When intermetallic ScZnSn (#62) is calculated with r2SCAN+SOC, the density of states N(E) averaged over approximately EF ± 0.4 eV is 0.497 states/eV per atom.
We ran HSE06 on neutral antisite copper on the platinum sublattice (Cu_Pt) (4-fold site) in barium platinum copper germanide (Ba₂Pt₃CuGe₄) (#115) (30-site supercell, all Δμ = 0 relative to the elemental phases) (remark: doubtful: it includes the strain energy of another functional's geometry) and found that its formation energy E_f is 1.24 eV.